Calculated properties

Crystal  Space group  Method  Result
Pd2AuGaO5  P-1  DFT-r2SCAN  magnetic moment 0.0 μB per atom
CoPdZn2  I4/mmm  DFT-r2SCAN  shear modulus 51 GPa; Young's modulus 137 GPa
VAs2O4  P42/mbc  r2SCAN+U  density 4.36 g/cm³; energy above competing phases 77 meV/atom
Au2MoS4  P2_1/m  r2SCAN+rVV10  formation energy -0.4 eV per atom